Computed values

Compound & Symmetry & Method & m$_e$* [mₑ] \\
\hline
K$_2$TaNbO$_6$ & Fm$\bar{3}$m & PBEsol & 0.39 \\